Calculations on orthorhombic Zr3HfTi2GeSi2 [Amm2] with PBEsol+DMFT yield a maximum dynamically screened moment of a d shell in the paramagnetic state of 0.141 μ_B, a largest instantaneous d-shell magnetic moment of 1.631 μ_B and a quasiparticle mass enhancement factor m*/m_b of 1.077. Calculations on tetragonal Mn3FeNi2 [P4/mmm] with PBEsol+DMFT yield a maximum dynamically screened moment of a d shell in the paramagnetic state of 3.496 μ_B and a largest instantaneous d-shell magnetic moment of 3.660 μ_B. With PBEsol+DMFT, we obtain for Co substituting for Mn (site 2 of 2) in CaMn2SnO6 [R3] (1 in 8) a maximum dynamically screened moment of a d shell in the paramagnetic state of 4.801 μ_B and a largest instantaneous d-shell magnetic moment of 4.821 μ_B. Calculations on orthorhombic Ti2I5Br [Amm2] with PBEsol+DMFT yield a maximum dynamically screened moment of a d shell in the paramagnetic state of 0.717 μ_B, a largest instantaneous d-shell magnetic moment of 1.556 μ_B and a quasiparticle mass enhancement factor m*/m_b of 1.837.